First-principles data

Task: estimate the r²SCAN result for BiO2 [P42/mnm] (+2.4% uniaxial strain along [001]).
Answer: density of states within about 0.2 eV of the Fermi energy 0.349 states/eV per atom, strain energy per atom 4.572 meV per atom and axial stress under uniaxial loading (tensile positive) 4.194 GPa

Q: What does GGA-PBEsol give for Sc$_3$In$_2$AlN$_6$ [C2/m] (-1.6% biaxial strain in the (001) plane)?
A: The electron effective mass is 0.50 m₀.

Q: What does LDA give for SnGe$_2$SiO$_8$ [Imm2] (at 8 GPa)?
A: The electron effective mass is 0.30 m₀.

Task: estimate the mBJ result for LiFeF$_4$ [I4$_1$/amd] (at 7.5 GPa) (remark: not the ground state).
Answer: magnetization M 0.83 μ_B/atom

Q: What does GGA-PBE give for Sn2GeS3 [P-3m1]?
A: The density is 4.831 g/cm3, the average nearest-neighbor distance is 2.834 Å, the a-axis length is 4.033 Å, the unit-cell parameter c is 9.911 Å and the S-site bond length averaged over the 6 nearest neighbours is 2.857 Å.

Q: What does GGA-PBE give for GeC$_7$ [P-43m]?
A: The a-axis length is 3.870 Å, the density is 4.491 g/cm3, the average nearest-neighbor distance is 1.656 Å, the shortest bond length from Ge to its first coordination sphere is 1.825 Å and the longest Ge bond length in the first coordination shell is 1.825 Å.

Q: What does GGA-PBEsol give for ordered Zr$_{0.5}$Ti$_{0.5}$O$_2$ [P-4m2]?
A: The cell volume per atom is 10.4 Å³ per atom.

Q: What does GGA-PBE give for PbSnAs$_2$ [R3m]?
A: The wavenumber of the lowest-lying optical phonon at the Brillouin zone centre (negative if imaginary) is 16.42 cm-1.

Task: estimate the GGA-PBE result for Y$_2$InN$_3$ [P-3m1] (+2% uniaxial strain along [0001]).
Answer: strain energy per atom 4.687 meV per atom and axial stress under uniaxial loading (tensile positive) 5.521 GPa

Q: What does GGA-PBEsol give for a sheet of GeSe (+1.5% biaxial strain in its plane)?
A: The strain energy per atom is 3.792 meV per atom and the mean in-plane 2D stress (positive = tensile) is 0.941 N/m.

Task: estimate the LDA result for SnMgSiGeN$_4$ [Cm] (-1% biaxial strain in the (001) plane).
Answer: calculated lowest direct band-gap energy E$_{dir}$ 1.498 eV

Task: estimate the MS2 result for NiSc [Pm-3m] (-3% biaxial strain in the (001) plane).
Answer: Fermi velocity averaged over the Fermi surface 6.076 10⁵ m/s

Task: estimate the r²SCAN result for a freestanding sheet of VWS2Se2.
Answer: density of states within about 0.2 eV of the Fermi energy 0.454 states/eV per atom

Task: estimate the r²SCAN result for KAu$_3$S$_2$ [C2/m] (+1.5% uniaxial strain along [001]).
Answer: cell volume per atom 26.3 Å³ per atom

When Sn (I41/amd) is measured, the highest zone-centre phonon is 126.6 cm⁻¹ (β-Sn, Γ5 mode, zero-pressure value of fit to pressure data, Raman spectroscopy).
Task: estimate the GFN1-xTB (tight binding) result for β-Sn [I41/amd] (remark: without LO-TO splitting).
Answer: highest optical phonon frequency at Γ 209 cm-1

Q: What does PET-MAD-S 1.6 (machine-learned potential) give for LiAgH$_2$ [I4$_1$/amd] (remark: doubtful: it relaxed to a cell whose proportions differ from the given one's by over 8%)?
A: The wavenumber of the lowest-lying optical phonon at the Brillouin zone centre (negative if imaginary) is 68.46 cm-1.

Q: What does GGA-PBE give for Au$_3$Pd$_3$In$_2$Sn [P3m1]?
A: The cell volume per atom is 19.5 Å³ per atom.

Task: estimate the GGA-PBEsol result for CuPt-ordered In$_{0.5}$Ga$_{0.5}$As.
Answer: wavenumber of the lowest-lying optical phonon at the Brillouin zone centre (negative if imaginary) 46.21 cm-1

Task: estimate the SevenNet-l3i5 (machine-learned potential) result for TiW$_2$AlCo$_8$ [P3m1].
Answer: elastic stiffness coefficient c$_{44}$ 39.67 GPa

Task: estimate the PET-MAD-S 1.6 (machine-learned potential) result for Ga$_3$AlP$_2$N$_2$ [P3m1].
Answer: wavenumber of the lowest-lying optical phonon at the Brillouin zone centre (negative if imaginary) 83.59 cm-1

Task: estimate the GGA-PBEsol result for MoCrO$_6$ [Amm2] (+1.5% biaxial strain in the (001) plane, other dimensions held).
Answer: electron effective mass 1.00 m₀

Measurements on unstrained ScRh (CsCl type, Pm-3m) find a Debye temperature of 409 K (calorimetric, extrapolated to 0 K).
Q: What does LDA give for ScRh [Pm-3m] (on the lattice of YRh)?
A: The polycrystalline Poisson's ratio ν (Hill average) is 0.294, the polycrystalline longitudinal sound velocity is 4.094 km/s, the transverse sound velocity v$_t$ of the polycrystalline aggregate is 2.210 km/s and the Θ$_D$ (elastic) is 276.2 K.

Q: What does r²SCAN give for YScGe [I4/mmm]?
A: The cell volume per atom is 23.3 Å³ per atom.

Q: What does HSE06@PBE give for an isolated sheet of hafnium diselenide (+0.8% uniaxial strain in its plane, at right angles to a shortest lattice vector)?
A: The calculated band-gap energy is 1.23 eV.